- MnP-type nickel monosilicide (Pnma, no. 62), Mn<sub>Ni</sub>-V<sub>Ni</sub> complex, at the lowest point of the migration energy curve: r2SCAN (remark: a rival form or path lies close; not checked against measurements) P<sub>min</sub>, lowest principal value of the elastic dipole tensor P<sub>ij</sub> (P > 0 for expansion) -5.8 eV, intermediate eigenvalue of the elastic dipole tensor (positive for lattice expansion) -3.2 eV, elastic dipole tensor, max. principal value (> 0 for expansion) 0.0 eV
- amorphous hydrogenated silicon nitride (SiN:H) with 20 atomic percent hydrogen (simulation cell Si<sub>44</sub>N<sub>62</sub>H<sub>26</sub>), reaction Si-N + H2O → Si-OH + H-N of one molecule with one Si-N bond, at one 1.79 Å bond picked for a low transition state and for a low product, with the attacked Si bonded to 1 H and 3 N, and the leaving N to 1 H and 2 Si at angles of 109° and 136° to the bond, before the molecule comes: r2SCAN+rVV10 (remark: the glass is a bond-switching model) net atomic charge on the attacked Si (Bader) 3.00 e, leaving N Bader charge -1.95 e
- cluster of 5 Bi atoms on Ru(0001), lowest-energy structure found, unreacted with the surface: RPBE (remark: the same calculation in r2SCAN+rVV10 missed its lab check; a larger cell may hold a lower, longer shape) binding energy of one atom to the rest of the adsorbed cluster, relative to an isolated adatom (positive if bound) -0.16 eV
- SiHN(CH<sub>3</sub>)<sub>2</sub>* → N(CH<sub>3</sub>)<sub>2</sub>* + SiH* on Si-terminated NiSi<sub>2</sub>(111): optB88-vdW//rev-vdW-DF2 (remark: the same calculation in rev-vdW-DF2 missed its lab check) E<sub>TS</sub> − E<sub>IS</sub>, with the adsorbed reactant as initial state 0.40 eV
- decomposition of surface-bound BHF<sub>2</sub> to surface-bound BF<sub>2</sub> and hydrogen adatom on Mo(111): harmonic transition-state theory on r2SCAN+rVV10//rev-vdW-DF2 (remark: the same calculation in rev-vdW-DF2 missed its lab check on barriers; no saddle was found on the path) log₁₀ of the forward rate constant k<sub>f</sub> (s⁻¹) at 200 °C 13.0, log₁₀ of the forward rate constant k<sub>f</sub> (s⁻¹) at 300 °C 13.1, log₁₀ of the forward rate constant k<sub>f</sub> (s⁻¹) at 400 °C 13.1, log10 of the reverse rate coefficient in s⁻¹ per surface site at 300 °C, for unit coverages of the reacting species 10.3, log10 of the probability of reaction per surface impingement from the gas at 300 °C 0.0
- bond cleavage in NH<sub>2</sub>* yielding NH* + H* on ε-TaN(10-11) terminated by N atoms: optB88-vdW//rev-vdW-DF2 (remark: not checked against measurements) Δ<sub>r</sub>E for separately adsorbed species -0.66 eV
- ion-pair production in the gas phase (e + NbH<sub>4</sub> → NbH<sub>3</sub>⁺ + H⁻ + e): PBE0-D3(BJ)//ωB97X-D3(BJ) (remark: not checked against measurements) 0 K thermochemical threshold energy 10.11 eV
- clean InP(001)-(2×4) in the mixed-dimer model, neutral Be atom on In's site, surface cell area 2.77 nm²: r2SCAN+rVV10 (remark: includes a rearrangement of the surface) mean length of the Be atom's bonds to the host (in the second atomic layer (a fourfold site next to one cation)) 2.16 Å
- niobium triiodide (P6<sub>3</sub>/mcm, no. 193): RPBE//rev-vdW-DF2 (remark: not checked against measurements; has imaginary modes; open d shells are described poorly without a U) ΔH<sub>f</sub> (from solid Nb and I₂ gas) -0.44 eV atom⁻¹
- an isolated pair of neutral Ti and Pd atoms, lowest electronic state found, relative to the separate atoms: scalar-relativistic r2SCAN (remark: not checked against measurements; r2SCAN's free Ti atom has a configuration that isn't the lowest in CCSD(T)) interaction energy at a separation of 1.5 Å 6.584 eV, interaction energy at a separation of 1.6 Å 2.551 eV, interaction energy at a separation of 1.8 Å -1.281 eV, interaction energy at a separation of 2 Å -2.569 eV
- 4H-silicon carbide (P6<sub>3</sub>mc, no. 186), Fe<sub>Si</sub> defect, 4H polytype, charge +2, spin 1, on the hexagonal site of Si, about C3v symmetry, nucleus: C with 1 Fe at 1.91 Å and 3 Si at 1.92 to 1.93 Å, 1.91 Å from the atom with the most spin: PBEsol on HSE06 geometries (remark: may be spin-contaminated) A<sub>iso</sub>(¹³C) -5.45 MHz, b(¹³C) (where A∥ = a + 2b) -2.71 MHz, integrated spin magnetization in the atom's Voronoi volume 0.024 electrons
- lutetium-doped wurtzite AlN (50% of cation sites), fully relaxed, single Al<sub>24</sub>Lu<sub>24</sub>N<sub>48</sub> SQS: LDA (remark: the same calculation in r2SCAN+rVV10 missed its lab check) electromechanical coupling coefficient k_t² 30.2 %
- wz-GaN, (0001) layer biaxially strained by +3%: r2SCAN+rVV10 cell volume per cation 23.64 Å3, c/a ratio 1.559, mean u parameter 0.3837, mean in-plane stress (tensile positive) 12.1 GPa
- *CH<sub>3</sub>CH(CH<sub>2</sub>)CH<sub>3</sub> → *CH<sub>3</sub>C(CH<sub>2</sub>)CH<sub>3</sub> + *H on RuAl(100) (Al-terminated): harmonic transition-state theory on rev-vdW-DF2 (remark: this method missed its lab check on barriers) log₁₀ of the forward rate constant k<sub>f</sub> (s⁻¹) at 200 °C 4.1, log₁₀ of the forward rate constant k<sub>f</sub> (s⁻¹) at 300 °C 5.7, log₁₀ of the forward rate constant k<sub>f</sub> (s⁻¹) at 400 °C 6.8, log10 of the reverse rate coefficient in s⁻¹ per surface site at 300 °C, for unit coverages of the reacting species 9.0
- amorphous oxide with a metal composition of In:Ga:Zn = 1:1:4, Ga atom (bonded to 4 O; 3.34 Å from the defect) at interstitial H (charge -1; as H on metal; nearest metals Ga at 1.6 Å, Zn at 2.6 Å, Zn at 2.9 Å, Zn at 3.0 Å and Zn at 3.0 Å): HSE06 on r2SCAN geometries (remark: such values missed their lab check; a learned potential made the glass; usually not the lowest form at this charge) quadrupole interaction constant C_Q of the ⁷¹Ga nucleus -9.1 MHz
- second transition state in the aqueous cleavage of the Si-As bond of Si(OH)3-AsH2 (a cluster model of arsenic-doped silicon) by HF, 3 further explicit waters, etchant at 1 mol/L, associative path; at this point: Si-As breaks: ωB97M-V/SMD//B3LYP-D4 Wiberg bond index of the Si–As bond to the leaving group 0.28, charge of the central Si in Knizia's intrinsic atomic orbital scheme 1.90 e, intrinsic atomic orbital (IAO) charge of the departing arsenic -0.58 e
- the reaction Al(N(CH3)2)2* + TiCpCl3* → Al(N(CH3)2)2Cl* + TiCpCl2* on Al-terminated Al3Ti(110): r2SCAN+rVV10//rev-vdW-DF2 (remark: the same calculation in rev-vdW-DF2 missed its lab check; may include the slab's own magnetism) transition-state energy relative to the separately adsorbed reactants 0.08 eV
- amorphous In-Ga-Zn oxide (In:Ga:Zn = 1:1:2), O atom (bonded to 2 Ga and 1 Zn at 1.81 to 2.12 Å), defect-free, quenched sample 4: r2SCAN with semicore states (remark: such values missed their lab check; a learned potential made the glass) oxygen-17 quadrupolar coupling C_Q -4.71 MHz
- gas-phase abstraction Mo(PhEt)2 + OH → Mo(cyclo[C(CHCH3)CHCHCHCHCH])(PhEt) + H2O, PhEt: ethylbenzene: r2SCAN-D4//ωB97X-D3(BJ) (remark: the same calculation in ωB97M-V missed its lab check on transition metals' reaction enthalpies) enthalpy change from reactants to products at 298 K -135.1 kJ/mol
- Si(001)-(2×1), bare except at the reaction site, reaction Br* + H* → HBr(g) (recombinative desorption) at the two atoms of one dimer (Si-Br and Ge-H), surface cell area 2.36 nm²: rev-vdW-DF2//r2SCAN+rVV10 (remark: r2SCAN+rVV10 missed its lab check on barriers; a lower path may exist; no saddle was found) reaction barrier 2.23 eV
- a free-standing (112) film of 6 cation layers cut from anatase (I41/amd) TiO2, in-plane lattice relaxed, with areas as cut, bare: PBEsol on r2SCAN+rVV10 geometries (remark: not checked against measurements; these methods wrongly put other TiO2 phases below rutile) energy above the bulk P42/mnm rutile phase 199.6 meV per cation, energy of the bulk counterpart above bulk rutile (P42/mnm) -63.4 meV per cation
- reaction in water in which HO<sub>2</sub>⁻ oxidizes the Si-H bond of SiH<sub>2</sub>(GeH<sub>3</sub>)-H (a molecular model of SiGe), reactants plus 3 explicit H2O, etchant conc. 1 M, multistep oxidative route: ωB97M-V/C-PCM//B3LYP-D4 (remark: this method missed its lab check) Gibbs free energy of association of the separated reactants into the reactant complex at 25 °C 25.4 kJ/mol, Gibbs free energy of the first transition state (Si-O bond formation) relative to the separated reactants at 25 °C 28.9 kJ/mol, Gibbs free energy change for forming the intermediate adduct from the separated reactants at 25 °C -0.1 kJ/mol, G<sub>rel</sub> of the product complex (25 °C, reference: infinitely separated reactants) -420.0 kJ/mol
- NH<sub>3</sub> on a free-standing WSe<sub>2</sub> monolayer, non-dissociative adsorption, θ = 0.66 nm⁻²: r2SCAN+rVV10 (remark: not checked against measurements) E<sub>ads</sub> (negative for stable adsorption) -0.16 eV
- perovskite-type SrTiO<sub>3</sub>, pseudomorphic (111) layer, equibiaxial strain -1%, crystal symmetry P1: PBEsol (remark: not checked against measurements; its symmetry isn't settled) energy of the strained cell relative to the stress-free cell 10.9 meV per formula unit, ½(σ<sub>11</sub> + σ<sub>22</sub>) in the film plane (positive when tensile) -3.3 GPa
- zinc-substituted bulk Al<sub>0.75</sub>Sc<sub>0.25</sub>N in the graphite-like hexagonal phase (sheets held planar, 6.25% of cations substituted, compensated by removing 2.08% of the nitrogen), fully relaxed, single Al<sub>33</sub>Sc<sub>12</sub>Zn<sub>3</sub>N<sub>47</sub> SQS: r2SCAN (remark: not checked against measurements) lattice parameter a 3.424 Å, c lattice parameter 4.249 Å
- perovskite SrTiO3 with 1 Ti for Sr and 1 Sr vacancy in 8 formula units, lowest arrangement found, stress-free, space group Pm, pseudocubic axes a ≤ b ≤ c, single domain at 0 K and fixed strain: LDA (remark: the same calculation in r2SCAN+rVV10 missed its lab check; functionals give different space groups; the cell is polar, so this may be a frozen ferroelectric's response; omits the quantum motion that keeps real SrTiO3 non-polar) smallest eigenvalue of the static dielectric tensor 28.8, intermediate principal static dielectric constant 57.5, largest principal component of the total (electronic + ionic) static dielectric tensor 156
- low-density amorphous InGaZnO<sub>4</sub> (5.53 g/cm³), O atom (neighbours In at 2.06 Å (which has 5 O), In at 2.08 Å (5 O), In at 2.11 Å (5 O); 2.65 Å from the defect) at interstitial H (charge 0; as H on metal; nearest metals In at 2.1 Å, In at 2.7 Å, In at 2.8 Å, Zn at 3.0 Å and In at 3.4 Å): r2SCAN (remark: a learned potential made the glass; this form is never the stable one in HSE06) s-orbital spin population in the atom's PAW sphere 0.001 electrons, spin-up minus spin-down p occupancy of the atom's PAW sphere 0.022 electrons
- gas-phase complex formed between RuOF<sub>4</sub> and CH<sub>3</sub>OH prior to the addition step that gives Ru(CH<sub>3</sub>O)(OH)F<sub>4</sub>, spin-zero state: PBE0-D3(BJ)//ωB97X-D3(BJ) (remark: not checked against measurements) enthalpy relative to the separated reactants at 298 K -39.1 kJ/mol
- fluorite-type PtSn<sub>2</sub>, r2SCAN lattice parameters and atomic positions: HSE06 areal ballistic conductance for transport normal to the (001) plane 0.470 ×10¹⁵ S/m², areal ballistic conductance for transport normal to the (110) plane 0.502 ×10¹⁵ S/m², areal ballistic conductance for transport normal to the (111) plane 0.533 ×10¹⁵ S/m²
- hydrolysis of Si(OSiH<sub>3</sub>)<sub>3</sub>–OH (a cluster mimicking SiO<sub>2</sub>) at the Si–O bond promoted by H<sub>3</sub>PO<sub>4</sub>(aq), with 3 extra explicit water molecules and 1 M etchant, via an associative route: ωB97M-V/SMD//B3LYP-D4 (remark: this method missed its lab check) Gibbs free energy barrier at 25 °C (largest rise from the reactants or any preceding minimum) 79.3 kJ/mol, base-10 logarithm of the per-bond Eyring rate in s⁻¹ at 25 °C and an etchant concentration of 1 mol L⁻¹ -1.1, Eyring log(k<sub>2</sub>/M⁻¹ s⁻¹) per bond at 25 °C and infinite dilution -1.1
- Si(001)-(2×1):H with one As atom immediately below the reaction site, which is itself not part of the H coverage, reaction Cl* + H* → HCl(g) (recombinative desorption) at neighbouring atoms of two dimers in one row (Si-Cl and Si-H), surface cell area 2.36 nm²: HSE06-D3(BJ)//r2SCAN+rVV10 (remark: r2SCAN+rVV10 missed its lab check on barriers; its electronic state is in doubt) reaction barrier 1.95 eV, overall energy barrier including desorption (largest rise from any state to a later one) 2.08 eV
- gaseous Sn(iPr)(NMe2), name: (dimethylamido)(isopropyl)tin: ωB97M-V//ωB97X-D3(BJ) (remark: not checked against measurements) first vertical ionization energy 7.64 eV, IP_ad 7.24 eV, vertical electron affinity 0.31 eV, AEA 0.57 eV, vertical detachment energy (VDE) of the anion 0.83 eV